First-principles data

- clean (0001) surface of ruthenium, reaction Hf(NEtMe)4 → Hf(NEtMe)3* + NEtMe* (Hf(NEtMe)4 = tetrakis(ethylmethylamido)hafnium) at a full inhibitor layer of pyridine (bound by pyridine → pyridine*; 2.5 per nm²), 1.57 nm² cell, gas at 10 Pa: transition-state theory on rev-vdW-DF2//r²SCAN+rVV10 (remark: not checked against measurements; an unconfirmed saddle; the inhibitors move aside, over an unknown barrier; with estimated vibrations) log10 of the rate constant of the reaction from the adsorbed state in s⁻¹ (250 °C) 4.3
- Be-doped rock-salt MgO (2 Be replacing Mg in 16 formula units), one quasi-random cell, (001) film clamped to the lattice of VN, space group P1, pseudocubic axes a ≤ b: PBEsol (remark: not checked against measurements; includes local shifts around the defects) mean polar displacement of Mg along a 0.017 Å, mean polar displacement of Mg along b 0.005 Å, mean polar displacement of Mg along c 0.038 Å, ionic polarization from formal charges 18.5 μC/cm²
- pristine (101) facet of anatase TiO2, etch step COF2(g) → COF (on 1 O and 1 Ti) + F (on 1 Ti) (COF2 breaking its C-F bond), 1.16 nm² cell: r²SCAN+rVV10 (remark: not checked against measurements; the path starts from an adduct; the saddle covers only a later part of the step; the saddle covers only part of the step) reverse barrier 1.35 eV
- gaseous ScCl3, name: scandium trichloride: binary-encounter-Bethe (BEB) theory on Hartree-Fock orbitals with an ωB97M-V threshold (remark: not checked against measurements; Hartree-Fock's electronic state may differ from DFT's) peak total electron-impact ionization cross section 12.2 Å², electron energy at the peak of the ionization cross section 71 eV
- c-BN, H_i, charge -1, no free-carrier scattering, 1e20 defects/cm³: HSE06 (partly with r²SCAN force constants) + T-matrix and Boltzmann transport (remark: the same calculation in r2SCAN missed its lab check on dopants that give free carriers; the defect's scattering is probably a little low) lattice thermal conductivity at 300 K (free paths limited by boundaries to 20 nm) 57.8 W/(m K), lattice thermal conductivity at 300 K (free paths limited by boundaries to 100 nm) 142 W/(m K), lattice thermal conductivity at 300 K (free paths limited by boundaries to 1000 nm) 273 W/(m K)
- atomic Cl adsorbed on fluorinated MgO(111), with 13.1 bridging F per nm², coverage 1.09 per nm²: r²SCAN+rVV10 deformation energy of the surface 0.00 eV, interaction energy of the deformed adsorbate and surface -0.16 eV, nonlocal dispersion term of the adsorption energy -0.08 eV, zero-point energy change on adsorption 0.01 eV
- a-InGaZnO (In:Ga:Zn = 5:1:3), O atom (bonded to 2 In and 2 Zn; 3.25 Å from the defect) at an O vacancy holding one H (charge +1; as H on metal; the missing O was bonded to 2 In and 2 Zn; nearest metals Zn at 1.7 Å, In at 2.5 Å, In at 2.7 Å, Zn at 2.8 Å and Ga at 3.1 Å): HSE06 on r²SCAN geometries (remark: such values missed their lab check; a learned potential made the glass; includes a lasting rearrangement of the glass) quadrupole coupling C_Q of ¹⁷O 2.51 MHz
- alpha-quartz SiO2 [P3_221], Ga_Si–B_Si, charge -1, spin 1/2, about C1 symmetry, nucleus: Si with 4 O at 1.60 to 1.63 Å, 3.17 Å from the atom with the most spin: HSE06 (remark: the isotropic part lacks core polarization) isotropic ²⁹Si hyperfine coupling a 2.63 MHz, axial ²⁹Si hyperfine coupling b (A∥ = a + 2b) -0.47 MHz